Calculated properties

derived from the study of a defect (r2SCAN, against HSE06's band edges), and from the study of self-trapping (r2SCAN, with the carrier's self-interaction removed) run on BaSi4O9 (space group P-6c2), interstitial hydrogen finished: cost of replacing a hole by a proton = -0.88 eV